DFT results

Q: What does r²SCAN+rVV10 with HSE06 band edges give for the hexagonal InGaO<sub>3</sub>(11-20)/cubic ZnSe(110) heterointerface?
A: The valence band step from ZnSe to InGaO<sub>3</sub> is -2.09 eV and the conduction band step from ZnSe to InGaO<sub>3</sub> is -1.14 eV.

Task: estimate the r²SCAN with HSE06 band edges result for Ag<sub>3</sub>In/Ge(110) (remark: this method failed its lab check).
Answer: n-type Schottky barrier 0.72 eV and p-type Schottky barrier -0.06 eV